Simulation summary

CdIn4As4S [R3m], As on S's site
functional: DD-RSH-CAM
(-/0) thermodynamic transition level above the valence band edge: 0.04 eV
(-/0) thermodynamic transition level below the conduction band edge: 0.52 eV

cubic TmPtSb [F-43m], point defect Ge_Sb
functional: HSE06 hybrid DFT
remark: 4f levels left out
(-/0) thermodynamic transition level above the valence band edge: 0.01 eV
(-/0) thermodynamic transition level below the conduction band edge: 0.60 eV

monoclinic PdGeO4 [C2/m], point defect O_i
functional: HSE06 hybrid DFT
(0/+) thermodynamic transition level above the valence band edge: 0.99 eV
(0/+) thermodynamic transition level below the conduction band edge: 2.12 eV

C11H16Cl3N5Pd [P-1], O on Cl's site
functional: HSE06 hybrid DFT
(-/0) thermodynamic transition level above the valence band edge: 2.32 eV
(-/0) thermodynamic transition level below the conduction band edge: 1.55 eV

monoclinic Sr3Al2P4 [C2/c], point defect P_i
functional: r2SCAN with HSE06 band edges
(0/+) thermodynamic transition level above the valence band edge: 0.53 eV
(0/+) thermodynamic transition level below the conduction band edge: 1.45 eV
(-/0) thermodynamic transition level above the valence band edge: 0.95 eV
(-/0) thermodynamic transition level below the conduction band edge: 1.03 eV

Li7TaO6 [R3], Er on Li's site, site 3a at 0 0 0
functional: r2SCAN with HSE06 band edges
remark: further charges may be stable; 4f levels left out
(+/2+) thermodynamic transition level above the valence band edge: 4.87 eV
(+/2+) thermodynamic transition level below the conduction band edge: 1.22 eV
(0/+) thermodynamic transition level above the valence band edge: 5.25 eV
(0/+) thermodynamic transition level below the conduction band edge: 0.84 eV

α-PbO2-type titania, point defect F_O
functional: HSE06 hybrid DFT
remark: further charges may be stable
(0/+) thermodynamic transition level above the valence band edge: 3.65 eV
(0/+) thermodynamic transition level below the conduction band edge: 0.55 eV

MgHgSn2As4 [I-4], La on Hg's site
functional: HSE06 hybrid DFT
remark: further charges may be stable
(0/+) thermodynamic transition level above the valence band edge: 0.46 eV
(0/+) thermodynamic transition level below the conduction band edge: 0.00 eV

orthorhombic MgHf2O5 [Cmcm], point defect Cl_O, Wyckoff position 4c at (0, 0.77, 0.25)
functional: HSE06 hybrid DFT
remark: further charges may be stable
(0/+) thermodynamic transition level above the valence band edge: 5.40 eV
(0/+) thermodynamic transition level below the conduction band edge: 1.05 eV
(-/0) thermodynamic transition level above the valence band edge: 5.91 eV
(-/0) thermodynamic transition level below the conduction band edge: 0.55 eV

tetragonal SiO2 (silicon dioxide) [I-42d], point defect C_O
functional: HSE06 hybrid DFT
(+/2+) thermodynamic transition level above the valence band edge: 0.51 eV
(+/2+) thermodynamic transition level below the conduction band edge: 7.20 eV
(0/+) thermodynamic transition level above the valence band edge: 1.33 eV
(0/+) thermodynamic transition level below the conduction band edge: 6.38 eV
(-/0) thermodynamic transition level above the valence band edge: 5.43 eV
(-/0) thermodynamic transition level below the conduction band edge: 2.28 eV

orthorhombic Ca2VO4Cl [Pbcm], point defect Vac_Ca, 4d position, fractional coordinates 0.36, 0.53, 0.25
functional: r2SCAN with HSE06 band edges
(2-/-) thermodynamic transition level above the valence band edge: 1.96 eV
(2-/-) thermodynamic transition level below the conduction band edge: 2.97 eV

rhombohedral LaMg3Bi3 [R-3], point defect Mg_La
functional: HSE06 hybrid DFT
(-/0) thermodynamic transition level above the valence band edge: 0.01 eV
(-/0) thermodynamic transition level below the conduction band edge: 1.03 eV

monoclinic Ba2Hf3O8 [C2/m], point defect V_Ba
functional: r2SCAN with HSE06 band edges
(3+/4+) thermodynamic transition level above the valence band edge: 0.22 eV
(3+/4+) thermodynamic transition level below the conduction band edge: 5.48 eV
(2-/-) thermodynamic transition level above the valence band edge: 1.55 eV
(2-/-) thermodynamic transition level below the conduction band edge: 4.15 eV

ilmenite-type MgGeO3 [R-3], O vacancy
functional: DD-RSH-CAM
(2-/-) thermodynamic transition level above the valence band edge: 7.14 eV
(2-/-) thermodynamic transition level below the conduction band edge: 0.54 eV

BaSr2As2 [P-3m1], Ho on Sr's site
functional: r2SCAN+rVV10 with HSE06 band edges
remark: 4f levels left out
(0/+) thermodynamic transition level above the valence band edge: 1.98 eV
(0/+) thermodynamic transition level below the conduction band edge: 0.04 eV

rhombohedral Pb2ZrTiO6 (PZT 50/50) [R3m], point defect W_i
functional: HSE06 hybrid DFT
remark: further charges may be stable
(4+/6+) thermodynamic transition level above the valence band edge: 2.19 eV
(4+/6+) thermodynamic transition level below the conduction band edge: 1.71 eV
(3+/4+) thermodynamic transition level above the valence band edge: 2.32 eV
(3+/4+) thermodynamic transition level below the conduction band edge: 1.58 eV
(2+/3+) thermodynamic transition level above the valence band edge: 2.57 eV
(2+/3+) thermodynamic transition level below the conduction band edge: 1.33 eV

YAgSe2 [P212121], Y on Ag's site
functional: HSE06 hybrid DFT
remark: further charges may be stable
(+/2+) thermodynamic transition level above the valence band edge: 1.68 eV
(+/2+) thermodynamic transition level below the conduction band edge: 0.38 eV
(0/+) thermodynamic transition level above the valence band edge: 2.00 eV
(0/+) thermodynamic transition level below the conduction band edge: 0.06 eV

hexagonal SrAl2O4 (strontium aluminate) [P63], point defect Cl_O, Wyckoff position 6c at (0.21, 0.42, 0.82)
functional: r2SCAN with HSE06 band edges
(-/+) thermodynamic transition level above the valence band edge: 4.81 eV
(-/+) thermodynamic transition level below the conduction band edge: 1.02 eV

cubic Zn4P6ON12 [I-43m], point defect V_O
functional: r2SCAN with HSE06 band edges
remark: further charges may be stable
(0/2+) thermodynamic transition level above the valence band edge: 1.72 eV
(0/2+) thermodynamic transition level below the conduction band edge: 2.91 eV

triclinic RbSbBrF3 [P-1], point defect Sn_Sb
functional: r2SCAN with HSE06 band edges
(0/+) thermodynamic transition level above the valence band edge: 1.64 eV
(0/+) thermodynamic transition level below the conduction band edge: 3.13 eV
(-/0) thermodynamic transition level above the valence band edge: 1.66 eV
(-/0) thermodynamic transition level below the conduction band edge: 3.12 eV

orthorhombic Sr(OH)2 (strontium hydroxide) [Pnma], point defect V_H, Wyckoff position 4c at (0.41, 0.25, 0.19)
functional: HSE06 hybrid DFT
(0/+) thermodynamic transition level above the valence band edge: 1.90 eV
(0/+) thermodynamic transition level below the conduction band edge: 4.02 eV
(-/0) thermodynamic transition level above the valence band edge: 2.45 eV
(-/0) thermodynamic transition level below the conduction band edge: 3.47 eV

cassiterite (stannic oxide), N_O–Ta_Sn complex
functional: PBE0
remark: N_O–Ta_Sn(+6) may not be converged; the host may rearrange around N_O–Ta_Sn(+6)
(+/6+) thermodynamic transition level above the valence band edge: 1.00 eV

24R-silicon carbide, point defect As_Si, site at 0 0 0.46, multiplicity 3, Wyckoff letter a
functional: r2SCAN with HSE06 band edges
(0/+) thermodynamic transition level above the valence band edge: 2.54 eV
(0/+) thermodynamic transition level below the conduction band edge: 0.06 eV
experiment: SiC (4H, P63mc): defect level below the conduction band 127 meV (for As, donor, cubic site), defect level below the conduction band 67 meV (for As, donor, hexagonal site, Hall effect)

orthorhombic SrCuScSe2S [Cmcm], point defect La_Sr
functional: HSE06 hybrid DFT
remark: further charges may be stable
(0/+) thermodynamic transition level above the valence band edge: 1.59 eV
(0/+) thermodynamic transition level below the conduction band edge: 0.03 eV